First-principles data

| Formula | Symmetry | Case | Functional | Remark | Result | measured |
|---|---|---|---|---|---|---|
| orthorhombic intermetallic TiMoRu<sub>2</sub> | #63 | using the TiTaRu<sub>2</sub> cell parameters | r2SCAN+SOC | - | density of states within about 0.2 eV of the Fermi level 0.906 states/eV per atom | - |
| rhombohedral BaSrSe2O6 | R-3 | [1-100] axis strained uniaxially by +1.5% | HLE17 | - | calculated smallest direct gap 5.277 eV | - |
| rhombohedral gallium aluminum phosphide (Ga<sub>2</sub>Al<sub>3</sub>P<sub>5</sub>) | #160 | under 4 GPa pressure | DFT (PBEsol) | - | volume 19.5 Å³/atom | - |
| ordered CdS0.25Se0.25Te0.5 | No. 156 | - | Stillinger-Weber (force field) | - | bulk modulus 48 GPa | - |
| LiInO2 | R-3m | - | MACE-MPA-0+D3(BJ) (machine-learned potential) | - | bulk modulus 104 GPa | - |
| tetragonal hafnium scandium titanium phosphide (HfScTi<sub>2</sub>P<sub>2</sub>) | #99 | - | HSE06 hybrid DFT | - | calculated band gap 0.00 eV | - |
| LaRuSi3 | I4mm | - | DFT (PBEsol) | - | volume 17.7 Å³/atom | - |
| tetragonal gold copper aluminum selenide (AuCuAl<sub>2</sub>Se<sub>4</sub>) | #82 | sheared by +1.12% between the [100] and [001] axes | SevenNet-0 (machine-learned potential) | without LO-TO splitting | highest zone-center phonon frequency 333 cm-1 | - |
| wurtzite SiGe | - | - | vdW-DF3-opt2 | - | calculated band gap 0.45 eV | Si0.5Ge0.5 (alloy, amorphous): optical gap = 1.45 eV (film, hydrogenated a-Si,Ge:H, about 50 at.% Ge, glow discharge, Tauc plot) |
| Hf3ZrCN3 | Immm | - | LDA (VWN) | - | calculated band gap 0.00 eV | - |
| C2HgN2S2 | P21/c | on the lattice of C2HgN2Se2 | DFT-LDA | - | calculated band gap 2.49 eV | - |
| In5P2As2Sb | Imm2 | - | DFT (PBEsol) | - | elastic Debye temperature 241.7 K | - |
| tetragonal zinc tungsten nitride (Zn<sub>3</sub>WN<sub>4</sub>) | #121 | - | HSE06 hybrid DFT | - | calculated smallest direct gap 3.480 eV | - |
| trigonal Sc<sub>2</sub>O<sub>2</sub>Te | #164 | - | SevenNet-0 (machine-learned potential) | without LO-TO splitting | highest zone-center phonon frequency 447 cm-1 | - |
| monoclinic Zr<sub>2</sub>PbGeS<sub>6</sub>Se<sub>2</sub> | #8 | under 4.5 GPa pressure | PET-OMat-S+D3(BJ) (machine-learned potential) | - | lowest optical phonon at the zone centre (negative if imaginary) 44.20 cm⁻¹ | - |
| monoclinic Ag<sub>2</sub>Ga<sub>2</sub>STe<sub>3</sub> | #5 | under 1.5 GPa pressure | WC | - | calculated smallest direct gap 0.676 eV | - |
| AlP | P42/mnm | +1.5% biaxial strain in the (100) plane, other dimensions held | SevenNet-0 (machine-learned potential) | - | energy relative to the unstrained cell 5.449 meV/atom; mean in-plane stress, positive in tension 2.599 GPa | - |
| LaPdIn2 | Fm-3m | - | DFT (PBEsol) | - | formation energy -0.47 eV/atom | - |
| rhombohedral Hf<sub>3</sub>CN | #160 | - | HSE06 hybrid DFT | doubtful: it includes the strain energy of another functional's geometry | formation energy -1.21 eV/atom | - |
| ScGa4AlP6 | P3m1 | - | HISS | - | calculated band gap 1.95 eV | - |
| tetragonal lanthanum hafnium arsenide (LaHfAs) | #129 | - | r2SCAN meta-GGA | - | volume 24.5 Å³/atom | - |
| cubic intermetallic NbMo | #227 | using the VMo cell parameters | r2SCAN meta-GGA | - | phonon-limited resistivity at 300 K 3.4 μΩ cm | - |
| MgPb2ZnSe4 | P-42m | on the lattice of MgCd2ZnSe4 | DFT (PBEsol) | - | density of states within about 0.2 eV of the Fermi level 0.036 states/eV per atom | - |
| rhombohedral iron gold fluoride (FeAuF<sub>6</sub>) | #148 | - | PBEsol+SOC | - | net magnetic moment 0.38 μB/atom | - |
| hexagonal chromium carbide (CrC<sub>2</sub>) | #191 | - | r2SCAN meta-GGA | not the ground state; without LO-TO splitting | highest zone-center phonon frequency 1400 cm-1 | - |
| Sn3Si3Ge2 | Cm | - | DFT (PBEsol) | - | formation energy 0.13 eV/atom | - |
| monoclinic barium indium oxide (Ba<sub>2</sub>In<sub>2</sub>O<sub>5</sub>) | #14 | - | DFT (PBEsol) | - | mean electron effective mass 0.41 m_e | - |
| tetragonal MgCdGe<sub>2</sub>As<sub>4</sub> | #82 | - | PET-OMat-S (machine-learned potential) | - | volume 25.9 Å³/atom | - |
| orthorhombic sodium lithium selenide (NaLi<sub>2</sub>Se<sub>9</sub>) | #44 | - | DFT (PBEsol) | - | density of states within about 0.4 eV of the Fermi level 0.263 states/eV per atom | - |
| orthorhombic intermetallic TaIr<sub>5</sub> | #65 | +1.5% biaxial strain parallel to (001) | DFT (PBEsol) | without LO-TO splitting | highest zone-center phonon frequency 197 cm-1 | - |
| orthorhombic TiCrRu5Ir | Amm2 | at 4 gigapascals | r2SCAN meta-GGA | - | lowest optical phonon at the zone centre (negative if imaginary) 106.1 cm⁻¹ | - |
| trigonal yttrium palladium arsenide (YPd<sub>2</sub>As<sub>2</sub>) | #164 | using the YCu<sub>2</sub>As<sub>2</sub> cell parameters | OFR2 | - | density of states within about 0.2 eV of the Fermi level 0.518 states/eV per atom | - |